Q: What does r²SCAN with the gap of HSE06, with independent particles give for Ba1 Ga1 La1 O4 (#19) (gap: HSE06, wavelength: 208, period: 108, width: 32, height: 162)?
A: The film's refractive index n at 208 nm is 2.55 and the film's extinction coefficient k at 208 nm is 0.07.